Q: What does r2SCAN+rVV10 on rescaled rev-vdW-DF2 geometries give for substitutional Al at the Si site 5.1 Å below the Si/Ti-terminated Ti5Si3(0001) surface (remark: the same calculation in rev-vdW-DF2 missed its lab check on pure metals; the slab may have a lower magnetic state)?
A: The substitution energy (Al taken from solid Al, Si returned to solid Si) is 1.36 eV.

Task: estimate the BEEF-vdW on rescaled rev-vdW-DF2 geometries result for Hf-substituted Mo(110) (one host atom replaced in the top layer) (remark: the same calculation in rev-vdW-DF2 missed its lab check on pure metals).
Answer: substitution energy (Hf taken from solid Hf, Mo returned to solid Mo) -1.02 eV and segregation energy (from the like site 4.4 Å deep, negative if this site is favored) -0.55 eV

Q: What does r2SCAN+rVV10 on rescaled rev-vdW-DF2 geometries give for substitutional F at the Co site 4.3 Å below the Co/Si-terminated CoSi(100) surface (remark: the same calculation in rev-vdW-DF2 missed its lab check on pure metals; the slab may have a lower magnetic state; the clean slab may be magnetic)?
A: The substitution energy (F taken from gaseous HF minus ½ H2, Co returned to ferromagnetic solid Co) is 3.86 eV.

Task: estimate the BEEF-vdW on rescaled rev-vdW-DF2 geometries result for Ge in place of one Cu atom 4.1 Å below the Cu(111) surface (remark: the same calculation in rev-vdW-DF2 missed its lab check on pure metals).
Answer: substitution energy (Ge taken from solid Ge, Cu returned to solid Cu) 0.05 eV

Task: estimate the RPBE on rescaled rev-vdW-DF2 geometries result for nitrogen incorporated at one Si lattice site 2.7 Å beneath the IrSi(011) surface (Si-terminated) (axes b < a < c, N relaxes off the site) (remark: the same calculation in rev-vdW-DF2 missed its lab check on pure metals).
Answer: substitution energy (N taken from gaseous NH3 minus 3/2 H2, Si returned to solid Si) 4.83 eV and segregation energy (from the like site 4.5 Å deep, negative if this site is favored) -0.66 eV

Task: estimate the rev-vdW-DF2 result for P in place of one Si atom 0.3 Å below the Si-terminated C49-TiSi2(021) surface (axes a < c < b) (remark: this method missed its lab check on pure metals; the real surface would probably be partly covered by its own adatoms).
Answer: substitution energy (P taken from gaseous PH3 minus 3/2 H2, Si returned to solid Si) -1.20 eV and segregation energy (from the like site 5.1 Å deep, negative if this site is favored) -0.76 eV

Q: What does r2SCAN give for substitutional platinum on an palladium site in a-Pd78Cu6Si16 (mean over sites) (remark: not checked against measurements; a learned potential made the glass)?
A: The substitution energy (against bulk Pt and bulk Pd) is -0.04 eV.

Task: estimate the r2SCAN result for Ru on W's site in amorphous WN (mean over sites) (remark: not checked against measurements; a learned potential made the glass).
Answer: substitution energy (against bulk Ru and bulk W) 0.93 eV